Calculations on an O atom (bonded to 2 Ga and 1 Zn; 3.71 Å from the defect) at interstitial H (charge -1; as H on metal; nearest metals Zn at 1.6 Å, Zn at 1.8 Å, Ga at 2.8 Å, Ga at 3.0 Å and In at 3.1 Å) in amorphous InGaZnO$_{4}$ quenched at 3 K/ps with LAK on r2SCAN geometries (remark: such values missed their lab check; a learned potential made the glass; usually not the lowest form at this charge) yield a ¹⁷O quadrupole coupling constant (C_Q) of 4.28 MHz.